Calculated properties

The (010) surface plane of Ge4Si3C in Cm (t_film = 9.4 Å) was studied in SCAN, where its calculated band gap Eg equals 0.30 eV.